{"compound": "B3CHf2", "space_group": "Imm2, no. 44", "method": "r2SCAN meta-GGA", "formation enthalpy [eV per atom]": -0.70}
{"compound": "CaNiRuSi2", "space_group": "I-4m2, no. 119", "method": "r2SCAN meta-GGA", "formation enthalpy [eV per atom]": -0.73}
{"compound": "Ag6La2Sr", "space_group": "P6/mmm, no. 191", "method": "r2SCAN meta-GGA", "formation enthalpy [eV per atom]": -0.28}
{"compound": "Co2GaIn3Y4", "space_group": "Cm, no. 8", "method": "PET-OMat-S (machine-learned potential)", "formation enthalpy [eV per atom]": -0.41}
{"compound": "SrScPt2Zn", "space_group": "I-4m2", "method": "r2SCAN+SOC", "remark": "doubtful: it includes the strain energy of another functional's geometry", "formation enthalpy [eV per atom]": -0.94}
{"compound": "Nb2Se6Ti", "space_group": "C2/m, no. 12", "system": "free-standing 2D crystal, 1-layer slab", "method": "DFT-LDA", "remark": "doubtful: it includes the strain energy of another functional's geometry", "formation enthalpy [eV per atom]": -0.88}
{"compound": "Ge3NiPt2Ti3", "space_group": "P3m1, no. 156", "method": "HSE06 hybrid DFT", "remark": "doubtful: it includes the strain energy of another functional's geometry", "formation enthalpy [eV per atom]": -0.93}
{"compound": "Al3Si2Y2", "space_group": "C2/m, no. 12", "method": "PET-MAD-S 1.6 (machine-learned potential)", "formation enthalpy [eV per atom]": -0.57}
{"compound": "CdLaMg5Y", "space_group": "P4/mmm, no. 123", "method": "r2SCAN meta-GGA", "formation enthalpy [eV per atom]": -0.15}
{"compound": "AgAlSc4Zn2", "space_group": "R-3m, no. 166", "method": "DFT-LDA", "remark": "doubtful: it includes the strain energy of another functional's geometry", "formation enthalpy [eV per atom]": -0.40}
{"compound": "Sb2Sc2YZr", "space_group": "I4mm, no. 107", "method": "MACE-MPA-0 (machine-learned potential)", "formation enthalpy [eV per atom]": -0.74}
{"compound": "CrCu2Na2Te4", "space_group": "C2/m, no. 12", "method": "HSE06 hybrid DFT", "remark": "doubtful: it includes the strain energy of another functional's geometry", "formation enthalpy [eV per atom]": -0.56}